When CuHfSn (F-43m) is calculated with optB88-vdW, the mean atomic volume is 19.8 Å3/atom.
We ran SevenNet-0 (machine-learned potential) on Ti4Cd3 (P6/mmm) and found that its mean atomic volume is 18.8 Å3/atom.
We ran LDA on CaCuGaLa (F-43m) and found that its mean atomic volume is 22.6 Å3/atom.
When F3InV (Pm-3m) is calculated with AM05, the mean atomic volume is 14.4 Å3/atom.
When ZrAl2Ga (I4/mmm) is calculated with LDA, the mean atomic volume is 16.8 Å3/atom.
We ran LDA on BaSrCu (I4mm) and found that its mean atomic volume is 32.9 Å3/atom.
We ran HSE12 on NbOsSb (F-43m) and found that its mean atomic volume is 19.4 Å3/atom.
When BGaTi3 (Cmcm) is calculated with HSE12, the mean atomic volume is 14.6 Å3/atom.